Calculated properties

bare TiN(100) slab, reaction SiMe3(NHSiMe3) → C6H18NSi2* + H* (by C-H scission, with the H going to the surface's N; SiMe3(NHSiMe3) = hexamethyldisilazane), 1.16 nm² surface unit cell by r2SCAN+rVV10 => Bader charge on the reacting Ti atom in the transition state 1.87 e, Bader charge on the reacting N atom in the transition state -1.74 e, Bader charge on the reacting C atom in the transition state -1.19 e, Bader charge on the reacting H atom in the transition state 0.35 e